Computed values

Calculations on Mo(PhEt)2 adsorbed on Mo(110) precovered with 4.6 CN per nm² (1.75 nm² cell, PhEt: ethylbenzene) with rev-vdW-DF2 yield a Bader charge on the adsorbate (net) of -0.22 e, a work-function difference between the surface with and without the adsorbate of -1.26 eV and a maximum harmonic vibrational wavenumber of the adsorbate of 3098 cm^-1.